When an O atom (bonded to 3 In; to 3 In and 1 Ga without the defect; 3.06 Å from the defect) at an O vacancy (charge +2; the missing O was bonded to 1 In, 1 Ga and 1 Zn; nearest metals Ga at 2.3 Å, In at 2.5 Å, Zn at 2.7 Å, Ga at 2.7 Å and Ga at 3.2 Å) in InGaZnO₄ (amorphous) is calculated with HSE06 on r2SCAN geometries (remark: such values missed their lab check; a learned potential made the glass), the NQCC C_Q for ¹⁷O is 3.79 MHz.